DFT results

## reaction W(CH3C(CH2)(CH3)N)((CH3)3CN)(N(CH3)2)2* → W((CH3)3CN)(N(CH3)2)2* + CH3C(CH2)(CH3)N* on W(110)
rev-vdW-DF2 results
remark: this method missed its lab check; the barrier may be far too high, as the top wasn't joined to the reactant; no saddle, as the path falls straight to the products
energy of the proposed path's top above the adsorbed reactant: 0.70 eV

## the reaction Al(C2H5)(Cp)* → Al(C2H5)* + (Cp)* on Al-terminated D023-ZrAl3(110)
optB88-vdW//rev-vdW-DF2 results
remark: the same calculation in rev-vdW-DF2 missed its lab check; no saddle, as the path falls straight to the products; the top lies below the separated reactants or products
energy of the proposed path's top above the adsorbed reactant: -0.07 eV

## SiH2Cl2* → SiHCl2* + H* reaction on Ru-precovered (16.5 Ru/nm²) RuSi(110) of CsCl type with Ru/Si termination, slab area 0.97 × 10⁻¹⁴ cm² per cell
optB88-vdW//rev-vdW-DF2 results
remark: the same calculation in rev-vdW-DF2 missed its lab check on clean surfaces' barriers; the program warned about an electronic state; an adsorbed state may be short-lived; it may split as it lands; the surface itself rearranges; no saddle was found on the path; further bonds break past the saddle
energy of the proposed path's top above the adsorbed reactant: 0.09 eV

## surface reaction MoO2Cl2* → MoOCl2* + O* on silicon-terminated Mo3Si(110) precovered with 7.4 CH3/nm², slab area 1.35 × 10⁻¹⁴ cm² per cell
RPBE//rev-vdW-DF2 results
remark: the surface itself rearranges; the layer rearranges into a higher form than its reference, and a lower one may exist; the layer has a lower arrangement that the search missed; the barrier may be far too high, as the path may not begin at the reactant's lowest pose; the barrier may be far too high, as the top wasn't joined to the reactant; no saddle, as the path falls straight to the products; the reactant is unbound in this method, so this means little
energy of the proposed path's top above the adsorbed reactant: 0.71 eV

## the reaction Co(tmeda)Cl2* → Co(tmeda)Cl* + Cl* on Si-terminated CoSi2(111) precovered with 8.1 H per nm², 1.49 nm² cell, tmeda: tetramethylethylenediamine
r2SCAN+rVV10//rev-vdW-DF2 results
remark: the same calculation in rev-vdW-DF2 missed its lab check on clean surfaces' barriers; an adsorbed state may be short-lived; it may split as it lands; the layer has a lower arrangement that the search missed; the barrier may be far too high, as the path may not begin at the reactant's lowest pose; the barrier may be far too high, as the top wasn't joined to the reactant; no saddle, as the path falls straight to the products
energy of the proposed path's top above the adsorbed reactant: 0.40 eV

## RhCl(CO)2* → Rh(CO)2* + Cl* on Rh(211) already carrying 3.7 × 10¹⁴ Si adatoms/cm², slab area 1.07 × 10⁻¹⁴ cm² per cell
RPBE//rev-vdW-DF2 results
remark: a bond is so stretched that an adsorbate may be little more than its pieces; a ligand is bound by another atom than usual; an adsorbed state may be short-lived; it may split as it lands; no saddle, as the path falls straight to the products
energy of the proposed path's top above the adsorbed reactant: 0.06 eV

## reaction NiCp(NO)* → Ni(Cp)* + NO* on Al-terminated NiAl(100)
r2SCAN+rVV10//rev-vdW-DF2 results
remark: the same calculation in rev-vdW-DF2 missed its lab check; an adsorbate's ring lies on the surface, and has nearly left its metal; it probably has a faster way to split; no saddle, as the path falls straight to the products
energy of the proposed path's top above the adsorbed reactant: 0.17 eV

## reaction MoCp2Cl2* → MoCpCl2* + (Cp)* on Mo(110) precovered with 5.7 CH3 per nm², slab area 1.75 × 10⁻¹⁴ cm² per cell
rev-vdW-DF2 results
remark: this method missed its lab check on clean surfaces' barriers; an adsorbed state may be short-lived; no saddle, and the path may rise further
energy of the proposed path's top above the adsorbed reactant: 0.70 eV